Computed values

Q: What does HSE06 give for substitutional cobalt on the lanthanum site (Co_{La}) in hexagonal lanthana (charge 0, spin 2, about Cs symmetry, nucleus: O with 1 Co at 1.95 Å and 3 La at 2.48 to 2.53 Å, 1.95 Å from the atom with the most spin)?
A: The p-orbital spin population in the atom's PAW sphere is 0.119 electrons.

Q: What does HSE06 give for a pair made of substitutional germanium on the zirconium site and substitutional yttrium on the zirconium site (Ge_{Zr}–Y_{Zr}) in m-zirconium dioxide (charge 0, spin 1/2, about C1 symmetry, nucleus: O with 1 Ge at 1.87 Å, 1 Zr at 2.19 Å and 1 Y at 2.59 Å, 2.2 Å from the atom with the most spin) (remark: a lower, rearranged state exists)?
A: The p-orbital spin population in the atom's PAW sphere is 0.377 electrons.

Q: What does HSE06 give for Rh on Zn's site in wurtzite ZnO in P63mc (charge +2, spin 1/2, about Cs symmetry, nucleus: O with 1 Rh at 1.89 Å and 3 Zn at 2.06 to 2.11 Å, 1.89 Å from the atom with the most spin)?
A: The p-orbital spin population in the atom's PAW sphere is 0.057 electrons.

Task: estimate the HSE06 result for Mn on Ga's site next to interstitial Be in wurtzite GaN in P63mc (charge +1, spin 5/2, about Cs symmetry, nucleus: Be with 3 N at 1.66 to 1.72 Å, 4 Ga at 2.27 to 2.61 Å and 1 Mn at 2.28 Å, part of the defect, 2.28 Å from the atom with the most spin).
Answer: p-orbital spin population in the atom's PAW sphere 0.003 electrons